We ran HSE06 (partly with r2SCAN force constants) + T-matrix and Boltzmann transport on P on Hf's site in monoclinic HfO2 in P21/c (charge +1, P relaxed off the site, no free-carrier scattering, averaged over directions) (remark: the same calculation in r2SCAN missed its lab check on dopants that give free carriers; the defect's scattering is probably a little low; the host's anharmonic force constants fit less well than usual) and found that its critical defect concentration for a 10% drop in κ_L at 300 K is 1.7e+19 cm^-3 and its critical defect concentration for a 50% drop in κ_L at 300 K is 2.6e+20 cm^-3. When O on N's site in a stack of amorphous SiO2 between TiN(001) electrodes with 1.7 more O per nm² (in the electrode's outer plane at interface 1, at a site bonded to 5 Ti, 8.6×10¹³ per cm²) is calculated with hybrid DFT (HSE06) (remark: one site in one model), the q_B(O), the net Bader charge is -1.43 e. When B on In's site at the intrinsic stacking fault on (111) in InP in F4̄3m (defect charge of 0) is calculated with r2SCAN (VASP) (remark: not checked against measurements; no larger than its uncertainty), the change in the fault energy per 1% of sites (of the In sites, estimated for a dilute random solution) is 0.1 mJ/m². When a single interstitial Ca atom in a-AlN (charge state q = +2, lowest-energy site per supercell, averaged over supercells) is calculated with DFT (r2SCAN) (remark: a learned potential made the glass), the atoms-in-molecules (AIM) charge on Ca is 1.48 e and the total spin moment M_tot is 0 μ_B. When the asymmetric 48.2° grain boundary (5 -7 1)/(-1 -1 1) (Σ15) in fcc Ir is calculated with PBEsol + SOC + Landauer transport (remark: the same calculation in r2SCAN missed its lab check), the RA is 0.621 fΩ m², the 1 − T̄ for electrons incident from the (5 7̄ 1) grain (T̄ = mean transmission probability) is 55.3 %, the 1 − T̄ for electrons incident from the (1̄ 1̄ 1) grain (T̄ = mean transmission probability) is 52.2 % and the Landauer conductance per unit cross-sectional area is 0.8659 ×10¹⁵ S/m². When Mo(CO)6 adsorbed on O-terminated TiN(111) with 1 ML O on the sites of the next N layer and H on 1/3 of the O atoms (0.93 nm² periodic slab model) is calculated with optB88-vdW//r2SCAN+rVV10 (remark: not checked against measurements), the E_ads of the molecule (negative = bound) is -0.60 eV. We ran HSE06-D3(BJ)//r2SCAN+rVV10 with a ωB97M-V cluster correction on the etch step (*Si)3Si• + CH2F2(g) → (*Si)3SiF + CH2F(g) (the dangling bond taking F from CH2F2) on Si(111) capped by a monolayer of F, one on each topmost Si (in-plane supercell area: 1.15 nm2) (remark: not checked against measurements) and found that its initial-state adsorption energy E_ads (negative values indicate binding) is -0.22 eV, its energy change of reaction, separated reactants to products after desorption is -0.51 eV, its ΔE from separated reactants to adsorbed products, prior to desorption is -0.61 eV and its product desorption energy is 0.10 eV. We ran HISS on a Ge dangling bond (backed by two Ge and one O) with added Cl near the interface of SiO2 on Ge(001) (0.6 Å into the Ge from interface 1) (remark: one site in one model; the site was built around H, so may be tight; a lower structure may be missing; not checked against measurements) and found that its binding energy of Cl relative to a free Cl atom (positive if bound), charge state 0 before and after binding is 2.77 eV, its chlorine binding energy referenced to the free atom for a Fermi level at the germanium valence band edge (positive when bound) is 2.50 eV, its BE relative to gas-phase atomic Cl (E_F = (E_C + E_V)/2 of Ge, positive = favorable binding) is 2.62 eV and its energy gained on binding a free chlorine atom when the Fermi level lies at the conduction band minimum of germanium is 2.15 eV. We ran DFT (r2SCAN) on the C54 TiSi2(001) / 2.6 O atoms per nm² / bcc Mo(110) junction (listed from the bottom up, matched at 4:11 surface cells, strained by up to 2%, each crystal's close-packed rows turned from the last one's by 13°, with a the shortest axis and c the longest) (remark: an idealized interface) and found that its Bader charge of interlayer O, averaged over atoms is -1.61 e, its d_min(O-Si) is 1.73 angstrom, its d_min(O-Ti) is 2.00 angstrom and its d_min(O-Mo) is 2.93 angstrom. When the gas-phase oxygen atom transfer (OAT) reaction of CrO₂Cl₂ with CO forming CrOCl₂ and CO₂ is calculated with transition-state theory with Eckart tunneling on PW6B95-D3(BJ)//ωB97X-D3(BJ) (remark: the same calculation in ωB97M-V missed its lab check on rates; spin-contaminated; needs a change of spin, so may be far slower), the base-10 logarithm of the bimolecular rate constant in cm³ molecule⁻¹ s⁻¹ for the singlet path at 100 °C in the high-pressure limit is -22.9, the base-10 logarithm of the bimolecular rate constant in cm³ molecule⁻¹ s⁻¹ for the singlet path at 200 °C in the high-pressure limit is -20.7, the base-10 logarithm of the bimolecular rate constant in cm³ molecule⁻¹ s⁻¹ for the singlet path at 300 °C in the high-pressure limit is -19.2 and the base-10 logarithm of the bimolecular rate constant in cm³ molecule⁻¹ s⁻¹ for the singlet path at 400 °C in the high-pressure limit is -18.2. When a Hf atom (bonded to 4 Cl, and to F of the surface) of intact adsorbed HfCl4 on amorphous SiO₂ surface with F at an areal density of 4.1 atoms/nm² (coverage = 0.69/nm2) is calculated with r2SCAN ΔSCF on r2SCAN+rVV10 geometries (remark: not checked against measurements; one small patch, and a learned potential made the glass; the surface is metastable, as it has a lower form; less sure for a transition metal in a compound), the Hf 4f7/2 binding energy shift relative to Hf bonded to 4 Cl in gas-phase HfCl₄ is -0.63 eV, the Hf 4f7/2 XPS shift due to initial-state effects, relative to Hf with 4 bonded Cl neighbors in HfCl₄ vapor is 0.06 eV and the final-state effect on the Hf 4f7/2 core-electron binding energy shift from Hf bonded to 4 Cl in gaseous HfCl₄ is -0.69 eV. We ran vdW-DF2 on iPrOH adsorbed on bare Rh(111) (molecular adsorption, coverage 1.01 nm⁻²) (remark: the same calculation in r2SCAN+rVV10 missed its lab check) and found that its energy of adsorption, negative when adsorption is favorable is -0.63 eV. When the reaction Ru(tmm)(CO)3 → Ru(tmm)(CO)2* + CO (Ru(tmm)(CO)3 = tricarbonyl(trimethylenemethane)ruthenium) at a full inhibitor layer of butanethiol (bound by BuSH + OH* → C4H9S* + H2O; 3.0 per nm²) on hydroxylated monoclinic ZrO₂(1̄11) facet bearing 4.5 bridging OH groups per square nanometer (in-plane cell area 1.33 nm², pressure of the gas 10 Pa) is calculated with transition-state theory on r2SCAN+rVV10 (remark: not checked against measurements; an unconfirmed saddle; with estimated vibrations), the log10 of the first-order pre-exponential factor for reaction of the adsorbed species in s⁻¹ at 250 °C is 12.9 and the lg(k/s⁻¹) for the reaction starting from the adsorbed state, 250 °C is -5.3. We ran CCSD(T)//PBE0-D3(BJ) on the gas-phase reaction MoBr5 + NH3 → MoBr4(NH2) + HBr (remark: not checked against measurements; the barrier from the reactants' complex may be much higher) and found that its single-step enthalpy of the transition state relative to separated reactants at 298 K is 36.1 kJ/mol. When the reaction PH3(g) + H* → PH2* + H2(g) (exchange with a surface group; the two bonds swap partners) at a surface Si atom on Si(001)-(2×1):H with a single Ge atom directly beneath the reaction site (2.36 nm² simulation cell) is calculated with transition-state theory on ωB97M-V//r2SCAN+rVV10 (remark: not checked against measurements), the log₁₀ of the rate of crossing the barrier from the gas, per free site, in s⁻¹, at p = 1 Torr and T = 400 °C is -14.3, the log₁₀ of the rate of crossing the barrier from the gas, per free site, in s⁻¹, at p = 1 Torr and T = 600 °C is -10.3, the log₁₀ of the rate of crossing the barrier from the gas, per free site, in s⁻¹, at p = 1 Torr and T = 800 °C is -7.7, the log₁₀ of the rate of crossing the barrier from the gas, per free site, in s⁻¹, at p = 1 Torr and T = 1000 °C is -5.9, the log10 of the rate constant in s⁻¹ from the adsorbed state at 400 °C is -6.7 and the log10 of the rate constant in s⁻¹ from the adsorbed state at 600 °C is -2.4. We ran r2SCAN with semicore states on an O atom (bonded to 1 Ga and 2 Zn at 1.81 to 1.92 Å) in amorphous Ga-Zn oxide (Ga:Zn = 1:2) (defect-free, quenched sample 2) (remark: such values missed their lab check; a learned potential made the glass) and found that its ¹⁷O quadrupole coupling constant (C_Q) is 5.17 MHz. We ran DFT-LDA on Mg and Si co-doped wurtzite GaN (8.33% and 8.33% of cation sites, respectively) (fully relaxed, single Ga₄₀Mg₄Si₄N₄₈ SQS, single domain) (remark: the same calculation in r2SCAN+rVV10 missed its lab check) and found that its piezoelectric charge coefficient (d33) is 3.1 pm/V, its piezoelectric charge coefficient (d31) is -1.6 pm/V, its piezoelectric charge coefficient (d15) is -3.6 pm/V and its effective piezoelectric coefficient d33,f of a clamped film along c is 2.22 pm/V. We ran LAK on r2SCAN geometries on an O atom (bonded to 2 In and 2 Zn; 3.22 Å from the defect) at an O vacancy holding one H (charge -1; as H on metal; the missing O was bonded to 3 In and 1 Ga; nearest metals In at 1.6 Å, In at 1.8 Å, In at 2.2 Å, Zn at 3.5 Å and Ga at 3.6 Å) in amorphous InGaZnO4 (remark: such values missed their lab check; a learned potential made the glass; metals trap two of the electrons, and in HSE06 such forms are almost never as stable as charge +1) and found that its ¹⁷O quadrupole coupling constant (C_Q) is -2.25 MHz. When a C atom (bonded to 2 H and 2 C; one of 4 alike) of gaseous 1,5-cyclooctadiene (cod) (molecule in vacuo) is calculated with r2SCAN on r2SCAN+rVV10 geometries, the Bader charge on C in the ground state is 0.07 e, the atoms-in-molecules (AIM) charge on C with the core vacancy present and its charge counted is -1.08 e and the peak-to-peak variation of the initial-state carbon 1s shift among like atoms is 0.12 eV. When the gas-phase reaction SiH2Me2 → SiH2Me + Me is calculated with a collision-limit estimate on PBE0-D3(BJ) (remark: not checked against measurements), the maximum possible log10 k∞ at 200 °C, k∞ in s⁻¹ is -21.4, the maximum possible log10 k∞ at 300 °C, k∞ in s⁻¹ is -14.4 and the maximum possible log10 k∞ at 400 °C, k∞ in s⁻¹ is -9.5. When the removal of one surface atom as ZnCl2(g) on hydroxylated wurtzite ZnO(0001) (5.6 bridging OH/nm²) following adsorption of 5.5 HCl/nm² (in-plane supercell area: 1.08 nm2) is calculated with RPBE//r2SCAN+rVV10 (remark: not checked against measurements; a rebuilt layer, which a real surface needn't reach; an upper bound; the polar slab has an unscreened field), the E_removal (easiest site found, any ligands from the surface) is 1.57 eV. When the reaction O-H* + Mo(MeCp)(CO)2(NO) → O-Mo(CO)2(NO)* + MeCpH (Mo(MeCp)(CO)2(NO) = dicarbonyl(methylcyclopentadienyl)(nitrosyl)molybdenum) on Cu₂O(100) with 5.6 bridging OH/nm² (model of native copper oxide) (1.43 nm² periodic slab model) is calculated with r2SCAN+rVV10, the ΔE_ZPE of the transition state with respect to the isolated reactants is -0.12 eV. When a C atom (in C10H9Ru; bonded to 2 C and Ru, and to 3 Ru of the surface) of the adsorbed product of the step RuCp2 → C10H9Ru* + H* (RuCp2 dissociates at a C-H bond of a ring) on adsorbate-free Ru(0001) (coverage = 0.99/nm2) is calculated with PBEsol ΔSCF on r2SCAN+rVV10 geometries (remark: its lab check passed, but had no case like this; the product may have lower forms), the C 1s XPS peak position on a Fermi-referenced binding-energy scale calibrated with one measured line is 284.82 eV. When the ionization of [Bi(OH)(H₂O)₅]²⁺ in water to H⁺ and the conjugate base [Bi(OH)₂(H₂O)₄]⁺ is calculated with ωB97M-V/SMD//B3LYP-D4 with 12 explicit outer waters plus a DLPNO-CCSD(T) correction found without them (remark: the same calculation in ωB97M-V/SMD missed its lab check; the method's mean absolute error on like measurements is 1.9 log units), the pK_a at 25 °C is 1.9. When Mo on C's site in 3C-SiC in F-43m is calculated with r2SCAN with HSE06 band edges, the zero-phonon line (ZPL) for hole capture at q = +1 is 1.34 eV, the d_FC (hole capture, initial charge state +1) is 0.33 eV, the ⟨ħω⟩ (h⁺ capture, initial q = +1) is 69 meV, the lower limit of the Huang-Rhys parameter for hole capture at q = +1 is 4.7, the classical barrier ΔE_b for non-radiative hole capture in the +1 charge state is 0.77 eV and the emission FWHM at 300 K for hole capture in charge state +1 is 0.38 eV. When gaseous GaMe2(nPr) (name: dimethyl(propyl)gallium) is calculated with ωB97M-V//ωB97X-D3(BJ) (remark: not checked against measurements), the adiabatic IE is 8.04 eV. We ran transition-state theory on rev-vdW-DF2//r2SCAN+rVV10 on hexamethyldisilazane adsorbed on a-Si₃N₄ with 4.3 NH₂/nm² and 4.3 NH/nm² (1.16 nm² periodic slab model) (remark: not checked against measurements; one patch of a glass that a learned potential made; the slab has a lower form) and found that its Arrhenius E_a for molecular desorption at 250 °C is 0.63 eV, its base-10 logarithm of the rate constant for desorption of the intact molecule in s⁻¹ at 150 °C is 10.6, its base-10 logarithm of the rate constant for desorption of the intact molecule in s⁻¹ at 250 °C is 12.1 and its base-10 logarithm of the rate constant for desorption of the intact molecule in s⁻¹ at 350 °C is 13.1. We ran harmonic transition-state theory on RPBE//rev-vdW-DF2 on the reaction AlH(CH3CH(CH3)O)* → Al(CH3CH(CH3)O)* + H* on Al-terminated γ-TiAl(110) and found that its log10 k_fwd (s⁻¹) at 200 °C is 7.4, its log10 k_fwd (s⁻¹) at 300 °C is 8.4, its log10 k_fwd (s⁻¹) at 400 °C is 9.0 and its log10 of the reverse rate coefficient in s⁻¹ per surface site at 300 °C, for unit coverages of the reacting species is 6.6. We ran ωB97X-D3(BJ) on the formation of IrCl(CO)₂ and SiH₂ClOC(CH₃)(CHC(CH₃)(O)) from Ir(acac)(CO)₂ and SiH₂Cl₂ via gas-phase ligand exchange (acac: acetylacetonate) and found that its newly formed Ir–Cl bond distance in product 1 is 2.23 angstrom, its Mayer bond order of the new Ir-Cl bond in the first product is 0.98, its Hirshfeld partial charge on the Ir atom of the first product is 0.11 e, its new Si–O bond length in the second product is 1.72 angstrom, its Si–O Mayer bond order in the second product (new bond) is 1.38 and its partial atomic charge of silicon in the second product (Hirshfeld method) is 0.35 e. When the reaction AsH3(g) → AsH2* + H* (dissociative adsorption; AsH2 goes to the Ga atom and H to the As atom) at a threefold atom at the trench's edge and the dimer atom that it bears (bare Ga and bare As) on clean GaAs(001) beta2(2x4) (2.55 nm² simulation cell) is calculated with r2SCAN+rVV10, the d(As-Ga) of the new bond, product is 2.43 angstrom and the d(H-As) of the new bond, product is 1.51 angstrom. We ran RPBE//rev-vdW-DF2 on cyclo[C(CHCH₃)CHCHCHCH]* → cyclo[C(CHCH₂)CHCHCHCH]* + H* on Ru/Si-terminated CsCl-type RuSi(110) and found that its energy barrier for the surface reaction from the adsorbed initial state is 1.08 eV and its E_a,app (from the gas-phase reactant) is 0.95 eV. We ran HSE06-D3(BJ)//r2SCAN+rVV10 on the reaction BH3(g) → BH2* + H* (dissociative adsorption) at the two atoms of one dimer (bare Si and bare Si) on clean Si(001)-2x1, one subsurface As just under the site (2.36 nm² simulation cell) (remark: not checked against measurements; its electronic state is in doubt) and found that its binding energy before reaction (negative if bound) is -2.04 eV and its reaction energy ΔE, separated reactants → product is -1.83 eV.